Task: estimate the PBE+D3 result for wurtzite ZnO (+0.75% uniaxial strain parallel to [11-20]).
Answer: calculated smallest direct gap 0.944 eV
Experimentally, unstrained ZnO (wurtzite, P63mc) has a band gap of 3.37 eV.

Task: estimate the rev-vdW-DF2 result for ordered MoSe0.25Te1.75 in Pm (biaxially strained by -1.6% in the (001) plane).
Answer: longest distance from Se to its first shell of neighbours 2.555 Å and strain normal to the (001) plane 0.848 %

Q: What does DFT-PBEsol give for NaSnN in P63mc (remark: without LO-TO splitting)?
A: The highest zone-center phonon is 522 cm⁻¹.

Task: estimate the DFT-PBEsol result for HfZr4O10 in I4/m (+1.5% biaxial strain in the (001) plane, other dimensions held).
Answer: hole mass (harmonic mean over directions) 0.702 m_e, energy relative to the unstrained cell 9.181 meV/atom and mean in-plane stress, positive in tension 9.344 GPa

Task: estimate the DFT (LDA) result for ordered SnSe0.25Te0.75 in R-3m (same cell size and shape as Pb4SeTe3).
Answer: mean distance to the nearest neighbour 3.134 Å and mean distance from the Sn site to its 6 nearest neighbours 3.152 Å

Task: estimate the vdW-DF2 result for Ca2Ag3Ga3 in Pm (+3% biaxial strain parallel to (010), zero out-of-plane strain).
Answer: density of states within about 0.2 eV of the Fermi level 0.507 states/eV per atom

Task: estimate the PBE0 result for TiSiC2 in Ima2 (remark: doubtful: it includes the strain energy of another functional's geometry).
Answer: energy relative to the R3m order 24.13 meV/atom

Q: What does optB86b-vdW give for CuGeSe2 in P4mm?
A: The density of states within about 0.2 eV of the Fermi level is 0.347 states/eV per atom and the mean Fermi velocity is 6.182 10⁵ m/s.

Task: estimate the DFT-r2SCAN result for ordered KTa0.5Nb0.5O3 in Amm2.
Answer: lattice constant a 3.987 Å, lattice constant b 7.975 Å, lattice constant c 8.086 Å and density 5.788 g/cm³

Task: estimate the MACE-MPA-0 (machine-learned potential) result for Na2BiVO6 in R3.
Answer: bulk modulus 84 GPa

Q: What does DFT-PBE give for Sr2SbNbO6 in P4/mmm?
A: The bulk modulus is 117 GPa.

Q: What does DFT-PBE give for ordered HgS0.75Te0.25 in Cm (P = 4 GPa)?
A: The volume is 26 Å³ per atom.

Q: What does DFT-r2SCAN give for LaGa2 in Imma?
A: The density is 6.734 g/cm³, the mean distance to the nearest neighbour is 2.815 Å, the lattice constant a is 4.346 Å, the lattice constant b is 7.274 Å, the lattice constant c is 8.685 Å and the mean distance from the Ga site to its 4 nearest neighbours is 2.739 Å.

Q: What does rVV10 give for ordered Sb2Se0.5Te2.5 in Cm (P = 2 GPa)?
A: The calculated band gap is 0.0 eV.

Q: What does SevenNet-0 (machine-learned potential) give for LaTaO4 in Cmc21?
A: The formation energy is -3.3 eV per atom.

Task: estimate the DFT (LDA) result for NbAlN2 in P-3m1 (biaxially strained by -2.4% in the (0001) plane) (remark: doubtful).
Answer: mean Fermi velocity 4.635 10⁵ m/s